Ca4PBr5 in C2/m by PBEsol -> volume 29.7 Å³/atom
MoPdTa2 in P4/mmm, (110) facet, 6.9-Å-thick slab by PBEsol (remark: doubtful) -> density of states within about 0.2 eV of the Fermi level 0.719 states/eV per atom
Ag2Cu7 in P-31m by PBEsol -> lowest optical phonon at the zone centre (negative if imaginary) 78.84 cm⁻¹
AsGa3InP3 in Pm, P(In)^{×}, 32-atom supercell, referenced to the pure elements by PET-OMat-S (machine-learned potential) -> formation energy 2.02 eV
AlIn4P4Sb in Cm by r2SCAN -> lattice constant a 7.240 Å, lattice constant b 4.215 Å, lattice constant c 17.44 Å, density 4.610 g/cm³, mean distance to the nearest neighbour 2.528 Å, mean distance from In to its 4 nearest neighbours 2.610 Å
Cd3S2Se in P6_3mc, F(i)^{×}, 36-atom supercell, referenced to the pure elements by r2SCAN -> formation energy -1.52 eV
Al3NiTa2 in P6_3/mmc by PET-OMat-S (machine-learned potential) -> formation energy -0.46 eV/atom
MgNi6Ti5 in C2/m, Sc(Ti) (site 2 of 3), 1/10 substitution by rev-vdW-DF2 -> density of states within about 0.4 eV of the Fermi level 0.981 states/eV per atom
Nb2S6Se4Sn3 in P1, vanadium substituting for Sn (next to 4 S and 2 Se), 1/6 substitution by r2SCAN+rVV10 (remark: doubtful: it includes the strain energy of another functional's geometry) -> substitution energy -1.28 eV
Al4As2GaSb3 in Cm by revTPSS -> onset of strong absorption (10 per μm) 2.130 eV, reflectance at 589 nm 37.88 %, refractive index at 589 nm 4.151, extinction coefficient at 589 nm 0.446, refractive index at 193 nm 0.911, extinction coefficient at 193 nm 2.346
Pd4Sb4Sr3 in Immm, Sr(i)^{×}, supercell of 33 atoms by r2SCAN -> density of states within about 0.4 eV of the Fermi level 0.414 states/eV per atom
Ge2NbSi2Ti in C2 by r2SCAN -> formation energy -0.42 eV/atom
FeMnTa2 in Fm-3m, (110) facet, 4.3-Å-thick slab by mBEEF -> work function 4.58 eV
BiSbSe3 in Pmn21, neutral O interstitial, 40-atom cell, from the pure elements by rVV10 -> formation energy -0.84 eV
CaY8 in I4/mmm, (110) facet, 22.6-Å-thick slab by BEEF-vdW -> work function 2.94 eV
Mg2Rh6C in Fm-3m, (111) surface, 13.6 Å film by PBEsol -> density of states within about 0.2 eV of the Fermi level 0.797 states/eV per atom
V2CSi in P63/mmc, neutral C-on-Si antisite, 32-atom cell by r2SCAN -> density of states within about 0.4 eV of the Fermi level 0.545 states/eV per atom
RuTi2W in P4/mmm, (110) facet, 10.9-Å-thick slab by WC (remark: doubtful: it includes the strain energy of another functional's geometry) -> surface energy 2.82 J/m2
AsCu3S4 in I-42m, Ir(As), 1/4 substitution by HSE06 -> density of states within about 0.4 eV of the Fermi level 0.031 states/eV per atom
AuCu2InS4 in I-42m, V(Au)^{×}, 32-atom supercell, referenced to the pure elements by rev-vdW-DF2 (remark: doubtful: it includes the strain energy of another functional's geometry) -> formation energy 0.73 eV
CdK2O2 in Pbcn, Sr(K), 1/16 substitution by AM05 (remark: doubtful: it includes the strain energy of another functional's geometry) -> substitution energy -1.33 eV
delta′-NTi2 in I4_1/amd, Mo(Ti), 1/20 substitution by LDA (remark: doubtful: it includes the strain energy of another functional's geometry) -> substitution energy 1.32 eV
In2Mg3O8Sn in Cm by AM05 -> theoretical widest gap near the Fermi level 1.467 eV, theoretical gap between filled and empty levels 1.467 eV
Sc6Ag5Sn in Immm by MACE-MPA-0 (machine-learned potential) -> volume 20.7 Å³/atom